First-principles data

| Compound | Case | Method | Calculated band gap [eV] |
|---|---|---|---|
| SrCaH4 | (010) film, thickness t ≈ 14 Å (ordered-cell indices), Br substitution at the outermost H sites | r2SCAN meta-GGA | 3.59 |